Computed values

Calculations on CaLaCoNbO6 [Pc] with HSE yield a max. abs. magnetic moment per Co atom (within atomic spheres) of 2.63 μB. Calculations on TlCrP2O7 [P2_1/c] with HSE yield a max. abs. magnetic moment per Cr atom (within atomic spheres) of 2.43 μB. Calculations on Cs2PaMo3O12 [R-3m] with HSE yield a max. abs. magnetic moment per Mo atom (within atomic spheres) of 0.18 μB. Calculations on MgNb2Se4 [C2/m] with HSE yield a max. abs. magnetic moment per Nb atom (within atomic spheres) of 0.11 μB.